Simulation summary

| Formula | Symmetry | Case | Method | Remark | Substitution energy [eV] |
|---|---|---|---|---|---|
| TaWS2Se2 | P3m1, No. 156 | Sb incorporated on the W sublattice, site fraction 1/4 | r2SCAN+D3(BJ) | - | 4.16 |
| InGaAsSb | P-4m2, No. 115 | Sn incorporated on the As sublattice (next to 4 Ga), site fraction 1/8 | LDA | doubtful: it includes the strain energy of another functional's geometry | 0.71 |
| ScZrS | P4/nmm | Sb substituting for Sc, 1 in 8 | optB86b-vdW | doubtful: it includes the strain energy of another functional's geometry | 1.81 |
| Ta6VRu | I4/mmm, No. 139 | Ag incorporated on the Ru sublattice, site fraction 1/4 | rev-vdW-DF2 | doubtful: it includes the strain energy of another functional's geometry | 2.32 |
| V3Mo3Si2 | R32, No. 155 | Sb incorporated on the Si sublattice, site fraction 1/8 | r²SCAN | - | 1.56 |
| Nb4ZnAlC2 | P-6m2, No. 187 | Zr incorporated on the Nb sublattice (site 1 of 2), site fraction 1/16 | PBEsol | - | -0.35 |
| PdSi2P3 | Imm2, No. 44 | As incorporated on the P sublattice (next to 2 Pd and 2 Si), site fraction 1/15 | optB86b-vdW | doubtful: it includes the strain energy of another functional's geometry | 0.37 |
| Cd2ZnSeTe2 | P3m1, No. 156 | S incorporated on the Te sublattice (site 3 of 4), site fraction 1/16 | r²SCAN | - | -0.56 |
| Cs2KMoF6 | Fm-3m, No. 225 | Ba incorporated on the Cs sublattice, site fraction 1/6 | r²SCAN | - | 0.86 |
| ZrGeO4 | C2/c, No. 15 | Ru incorporated on the Zr sublattice, site fraction 1/4 | r²SCAN | - | 10.40 |
| CsRbCd2Sb2 | P-3m1, No. 164 | Bi incorporated on the Sb sublattice, site fraction 1/8 | MS1 | doubtful: it includes the strain energy of another functional's geometry | 0.26 |
| Mg2AgInSe4 | I-42m, No. 121 | Ga incorporated on the In sublattice, site fraction 1/5 | r2SCAN+D3(BJ) | doubtful: it includes the strain energy of another functional's geometry | -0.02 |